Within HSE06, BaMg6Al2 in P4/mmm is found to have a DOS near EF (about ±0.4 eV) of 0.353 states/eV per atom, a Voigt–Reuss–Hill shear modulus of 27.34 GPa, a Hill Young's modulus EH of 66.04 GPa, a C11 of 81.66 GPa, a C12 of 6.64 GPa and a C13 of 28.03 GPa.
Within PBEsol, Bi at the As position in tetragonal Ni9Hf2As in #123 (1-in-4 replacement) is found to have a DOS near EF (about ±0.4 eV) of 0.426 states/eV per atom.
tetragonal Au4ScCa3 in #123 was studied in PBEsol, where its DOS near EF (about ±0.4 eV) equals 0.631 states/eV per atom.
A neutral vacancy on the Cu sublattice (14-fold site) in tetragonal Ga2Cu2NiPdZr2 in #115 (cell size N_atoms = 32) was studied in GAM, where its DOS near EF (about ±0.4 eV) equals 0.456 states/eV per atom.